Rh(100) surface carrying 10.5 adsorbed bromine atoms per nm², with no termination before adsorption, lateral cell area of 1.15 nm²
functional: r²SCAN+rVV10
remark: a rebuilt layer, which a real surface needn't reach; from a provisional projection; its electronic state is in doubt; r2SCAN+rVV10's magnetism here may be an artefact
baseline mean ICOHP per surviving Rh–Rh back bond, prior to modification, surface Rh that goes on to bond 2 added Br: -1.33 eV
post-modification mean ICOHP of surviving Rh-Rh back bonds at surface Rh bonded to 2 added Br: -1.21 eV